DFT results

[r2SCAN on HSE06 geometries] 4H-silicon carbide, Sc-on-Si substitution complexed with Si on the C site, 4H polytype, charge 0, spin 1/2, on the quasi-cubic site of C and the quasi-cubic site of Si, about C3v symmetry, nucleus: C with 4 Si at 1.86 to 1.89 Å, 3.18 Å from the atom with the most spin, mean of 6 alike: net spin within the atom's Voronoi cell = -0.001 electrons
[DD-PBE0 on HSE06 geometries] baddeleyite-type hafnium oxide, N-on-O substitution complexed with a Sc-on-Hf substitution, charge +1, spin 1/2, on the O site with 3 Hf at a mean 2.08 Å, about C1 symmetry, nucleus: Sc with 6 O at 2.05 to 2.26 Å and 1 N at 2.13 Å, part of the defect, 2.13 Å from the atom with the most spin: net spin within the atom's Voronoi cell = -0.003 electrons
[PBEsol on HSE06 geometries] wurtzite AlN (P63mc), Hf on Al's site next to a vacancy of Al, charge -1, spin 1/2, about C1 symmetry, nucleus: Al with 4 N at 1.87 to 1.89 Å, 1.87 Å from the atom with the most spin: net spin within the atom's Voronoi cell = 0.004 electrons
[r2SCAN on HSE06 geometries] baddeleyite (zirconia), Cl-on-O substitution complexed with a Mg-on-Zr substitution, charge -2, spin 1/2, on the O site with 3 Zr at a mean 2.09 Å, about C1 symmetry, nucleus: Zr with 7 O at 2.04 to 2.30 Å, 5.63 Å from the atom with the most spin: net spin within the atom's Voronoi cell = 0.009 electrons
[PBEsol on HSE06 geometries] ordered Hf₀.₅Zr₀.₅O₂ (Pc), Al-on-Hf substitution complexed with a W-on-Hf substitution, polar orthorhombic phase, Hf and Zr in alternate (001) planes, charge 0, spin 1/2, about C1 symmetry, nucleus: Hf with 7 O at 2.03 to 2.26 Å, 3.79 Å from the atom with the most spin: net spin within the atom's Voronoi cell = 0.004 electrons
[HSE06] c-silicon, Si vacancy complexed with the Li interstitial, charge +1, spin 1, about C3v symmetry, nucleus: Si with 4 Si at 2.35 to 2.36 Å, 5.78 Å from the atom with the most spin, mean of 6 alike: net spin within the atom's Voronoi cell = 0.015 electrons, local s-channel spin population (PAW-sphere projection) = 0.001 electrons, p-orbital spin population in the atom's PAW sphere = 0.006 electrons, d-orbital spin population in the atom's PAW sphere = 0.001 electrons
[DD-PBE0 on HSE06 geometries] hexagonal lanthanum oxide (P3̄m1), N-on-O substitution complexed with a vacant O site, charge 0, spin 1/2, on the O site with 6 La at a mean 2.73 Å and the O site with 4 La at a mean 2.39 Å, about Cs symmetry, nucleus: La with 6 O at 2.30 to 2.71 Å, 3.91 Å from the atom with the most spin, mean of 2 alike: net spin within the atom's Voronoi cell = 0.130 electrons
[r2SCAN on HSE06 geometries] ZB gallium arsenide, As on the Ga site complexed with Ga on the As site, charge -1, spin 1/2, about C3v symmetry, nucleus: Ga with 1 Ga at 2.39 Å and 3 As at 2.47 to 2.50 Å, 4.63 Å from the atom with the most spin, mean of 3 alike (remark: this charge is never the stable one): net spin within the atom's Voronoi cell = 0.003 electrons